r2SCAN meta-GGA predicts that Fe2NiRh5 (I4/mmm) has a volume dependence of the magnetic moment, ∂ln m/∂ln V of 1.52 and a modulus of hydrostatic compression of 224 GPa. r²SCAN+SOC predicts that K2C2O4·H2O (C2/c) has an energy separation of the spin-split valence bands of 0.00 meV, an α (VB spin splitting) of 0.00 eV Å, a conduction-electron spin splitting of 0.00 meV and a CB spin-splitting coefficient α of 0.00 eV Å. r2SCAN meta-GGA gives MoSi6Ta2 (C222) a ratio of absorption cross-section to particle volume for a small sphere suspended in water at wavelengths of 400 to 700 nm of 6.5 μm²/μm³ and a ratio of absorption cross-section to particle volume for a small sphere suspended in water at wavelengths of 700 to 1350 nm of 3.0 μm²/μm³. HSE06 hybrid DFT predicts that FeIn2PuO8 (Cmmm) has a size of the largest magnetic moment inside any iron atomic sphere of 3.95 μB, a size of the largest magnetic moment inside any plutonium atomic sphere of 1.41 μB and a size of the largest magnetic moment inside any oxygen atomic sphere of 0.11 μB.